DFT results

Formula; Symmetry; Case; Method; Remark; Result; experiment
BiGaN2 (bismuth gallium nitride); P3m1, No. 156; at the lattice parameters of InGaN2; DFT-PBEsol; -; theoretical band gap 0.00 eV; -
OsCoSb4 (osmium cobalt antimonide); P2/m, No. 10; (001) plane strained biaxially by -1%; DFT (LDA); doubtful; DOS within ~0.2 eV of E_F 0.163 states/eV per atom; -
Co4GeSi3; P2_1, No. 4; shear strain of +6.75% between the [100] and [010] directions; SevenNet-l3i5 (machine-learned potential); -; "E(ε) − E(0) 14.12 meV atom⁻¹; τ 5.861 GPa"; -
SnCdZn4O6; Cm; -; SevenNet-l3i5 (machine-learned potential); -; cell volume per atom 14.1 Å³/atom; -
HfSnS4 (hafnium tin sulfide); P-4m2, No. 115; -; DFT-PBEsol; -; "mass per unit volume 5.658 g/cm3; average nearest-neighbor distance 2.497 angstrom; lattice parameter along the a axis 4.323 angstrom; lattice parameter c 6.682 angstrom; average of the 4 shortest interatomic distances from the Sn site 2.537 angstrom"; -
GeS; -; sheet, +2.4% biaxial strain in its plane; GLLB-SC; -; electron effective mass m* 0.56 m0; -
HfTaO4; R-3m; -0.5% uniaxial strain along [0001]; DFT-PBE; -; theoretical band gap 0.00 eV; -
VPt2Te6 (vanadium platinum telluride); -; isolated sheet; DFT-PBEsol; -; workfunction 4.79 eV; -
Mg5S3Se2; R3m, No. 160; -; DFT-PBEsol; -; formation energy from the elements -1.33 eV per atom; -
LiI; Fm-3m; -1% biaxial strain in the (001) plane; GW (G0W0@PBE); -; theoretical band gap 5.92 eV; unstrained LiI (Fm-3m): band gap = 5.9 eV
NbWS3Se; P3m1, No. 156; -; GFN1-xTB (tight binding); -; "DOS within ~0.2 eV of E_F 0.771 states/eV per atom; elastic constant C11 152.2 GPa; elastic constant C12 34.18 GPa; elastic constant C13 14.13 GPa; elastic constant C33 107.4 GPa; elastic constant C44 -0.38 GPa"; -
BPS4; I222; +1.2% biaxial strain in the (001) plane; r2SCAN+D3(BJ); -; frequency of the lowest Γ-point optical mode (negative values denote imaginary frequencies) 82.10 cm-1; -
MgCdZn2O4; P3m1; -1% biaxial strain in the (0001) plane; PET-OMAD-S (machine-learned potential); -; "E(ε) − E(0) 1.383 meV atom⁻¹; mean in-plane stress σ_∥ (positive = tensile) -1.758 GPa"; -
Sn3GeO8; C2/m, No. 12; -; DFT-PBE; -; electron effective mass m* 0.17 m0; -
Si5C; I-4m2, No. 119; -; DFT-PBEsol; -; DOS within ~0.2 eV of E_F 0.066 states/eV per atom; -
YInN2 (yttrium indium nitride); R-3m, No. 166; -; DFT-PBEsol; -; cell volume per atom 13.4 Å³/atom; -
In3GaTe4; I422; +3% biaxial strain in the (001) plane; DFT (LDA); -; cell volume per atom 29.8 Å³/atom; -
SnGe (tin germanide); F-43m, No. 216; -; DFT-r2SCAN; -; cell volume per atom 28.8 Å³/atom; -
rock-salt strontium telluride; -; -; DFT (LDA); -; cell volume per atom 35.0 Å³/atom; -
InGa2N3 (indium gallium nitride); I-4m2, No. 119; (001) plane strained biaxially by -1%; CHGNet 0.3.0 (machine-learned potential); -; "E(ε) − E(0) 0.928 meV atom⁻¹; mean in-plane stress σ_∥ (positive = tensile) -1.206 GPa"; -
HfWO5 (hafnium tungsten oxide); Amm2, No. 38; -; DFT-r2SCAN; doubtful: it includes the strain energy of another functional's geometry; formation energy from the elements -2.79 eV per atom; -
TaNb3W4Mo4; Cm; -1.5% uniaxial strain along [100]; SevenNet-0 (machine-learned potential); -; "E(ε) − E(0) 1.149 meV atom⁻¹; longitudinal stress in uniaxial tension (+) or compression (−) -1.474 GPa"; -
aluminum antimonate (AlSbO4); P3_121, No. 152; -; DFT (LDA); doubtful; harmonic average of the effective mass of holes over crystal directions 7.229 m0; -
ZrTiSe4 (zirconium titanium selenide); P2/m, No. 10; (100) plane strained biaxially by -2.4%; r2SCAN+D3(BJ); -; "longest center-to-vertex distance in the Zr coordination polyhedron 2.650 angstrom; ε_⊥ (normal to the (100) plane) 1.288 %"; -